When a pair made of S on the C site and O on the C site in 4H-SiC (P6$_{3}$mc) (4H polytype, charge +1, spin 1/2, on the hexagonal site of C and the hexagonal site of C, about C1 symmetry, nucleus: Si with 1 O at 1.87 Å, 2 C at 1.88 to 1.89 Å, 1 Si at 2.39 Å and 1 S at 2.48 Å, 3.1 Å from the atom with the most spin) is calculated with DD-PBE0 on HSE06 geometries (remark: probably depends on the cell's size; sensitive to the k-mesh; rough, as it's sensitive to the k-mesh; the isotropic part lacks core polarization), the isotropic ²⁹Si hyperfine coupling a is -34.3 MHz and the axial ²⁹Si hyperfine coupling b (A∥ = a + 2b) is -5.39 MHz.

When a pair made of substitutional Ga and substitutional Au in Si (charge +1, spin 1/2, about Cs symmetry, nucleus: Si with 3 Si at 2.33 to 2.37 Å and 1 Au at 2.44 Å, 4.09 Å from the atom with the most spin, mean of 2 alike) is calculated with HSE06 (remark: rough, as it's sensitive to the k-mesh; the isotropic part lacks core polarization), the isotropic ²⁹Si hyperfine coupling a is -16.1 MHz and the axial ²⁹Si hyperfine coupling b (A∥ = a + 2b) is -9.45 MHz.

We ran PBEsol on HSE06 geometries on a pair made of K in an interstitial position and Ge on the Si site in low quartz (SiO$_{2}$) (charge 0, spin 1/2, about C1 symmetry, nucleus: Si with 4 O at 1.60 to 1.65 Å, 3.3 Å from the atom with the most spin) (remark: this charge is never the stable one; the isotropic part lacks core polarization) and found that its isotropic ²⁹Si hyperfine coupling a is -8.09 MHz and its axial ²⁹Si hyperfine coupling b (A∥ = a + 2b) is -0.79 MHz.

When a pair made of Si on the Ge site and Hf on the Ge site in quartz-type GeO$_{2}$ (charge +1, spin 1/2, about C1 symmetry, nucleus: Si with 4 O at 1.59 to 1.69 Å, part of the defect, 1.69 Å from the atom with the most spin) is calculated with DD-PBE0 on HSE06 geometries (remark: HSE06, which gave the structure, may spread the hole too far; the isotropic part lacks core polarization), the isotropic ²⁹Si hyperfine coupling a is 31.3 MHz and the axial ²⁹Si hyperfine coupling b (A∥ = a + 2b) is 0.99 MHz.

When a pair made of a Si-on-Hf antisite defect and Al on the Si site in HfSiO$_{4}$ (I4$_{1}$/amd) (charge 0, spin 1/2, about C1 symmetry, nucleus: Si with 4 O at 1.57 to 1.64 Å, 2.77 Å from the atom with the most spin) is calculated with r²SCAN on HSE06 geometries (remark: a lower, rearranged state exists; the isotropic part lacks core polarization), the isotropic ²⁹Si hyperfine coupling a is 17.4 MHz and the axial ²⁹Si hyperfine coupling b (A∥ = a + 2b) is 0.57 MHz.

When B on Si's site next to B on Si's site in Si2N2O (Cmc21) (charge -1, spin 1/2, about C1 symmetry, nucleus: Si with 1 O at 1.62 Å and 3 N at 1.71 to 1.79 Å, 1.79 Å from the atom with the most spin) is calculated with PBEsol on HSE06 geometries (remark: the isotropic part lacks core polarization), the isotropic ²⁹Si hyperfine coupling a is 26.2 MHz and the axial ²⁹Si hyperfine coupling b (A∥ = a + 2b) is -0.52 MHz.

We ran HSE06 on Hg on the Si site in beta-Si$_{3}$N$_{4}$ (charge 0, spin 1, about Cs symmetry, nucleus: Si with 4 N at 1.71 to 1.73 Å, 1.73 Å from the atom with the most spin) (remark: the isotropic part lacks core polarization) and found that its isotropic ²⁹Si hyperfine coupling a is 13.7 MHz and its axial ²⁹Si hyperfine coupling b (A∥ = a + 2b) is 0.15 MHz.

We ran DD-PBE0 on HSE06 geometries on a pair made of Ti on the Al site and Si on the Al site in AlN (charge +1, spin 1/2, about C1 symmetry, nucleus: Si with 4 N at 1.75 to 1.78 Å, part of the defect, 3.19 Å from the atom with the most spin) (remark: the isotropic part lacks core polarization) and found that its isotropic ²⁹Si hyperfine coupling a is -20.3 MHz and its axial ²⁹Si hyperfine coupling b (A∥ = a + 2b) is -1.23 MHz.

We ran HSE06 on a pair made of Si on the Hf site and N on the O site in HfO$_{2}$ (Pca2$_{1}$) (charge 0, spin 1/2, on the O site with 3 Hf at a mean 2.10 Å, about C1 symmetry, nucleus: Si with 4 O at 1.69 to 1.97 Å and 1 N at 1.83 Å, part of the defect, 1.83 Å from the atom with the most spin) (remark: this charge is never the stable one; the electron may be partly the host's own; the isotropic part lacks core polarization) and found that its isotropic ²⁹Si hyperfine coupling a is 41.4 MHz and its axial ²⁹Si hyperfine coupling b (A∥ = a + 2b) is 0.84 MHz.

We ran PBEsol on HSE06 geometries on Si on Al's site next to Y on Al's site in α-Al2O3 (R-3c) (charge 0, spin 1/2, about C3 symmetry, nucleus: Si with 3 O at 1.71 Å, part of the defect and with the most spin) (remark: this charge is never the stable one; the isotropic part lacks core polarization) and found that its isotropic ²⁹Si hyperfine coupling a is -1770 MHz and its axial ²⁹Si hyperfine coupling b (A∥ = a + 2b) is -42.8 MHz.

When Co on the Si site in zinc-blende Si$_{0.5}$Ge$_{0.5}$ (an ordered alloy, charge -1, spin 1, about Cs symmetry, nucleus: Si with 4 Ge at 2.39 to 2.41 Å, 3.93 Å from the atom with the most spin, mean of 4 alike) is calculated with HSE06 (remark: the isotropic part lacks core polarization), the isotropic ²⁹Si hyperfine coupling a is -9.41 MHz and the axial ²⁹Si hyperfine coupling b (A∥ = a + 2b) is -1.06 MHz.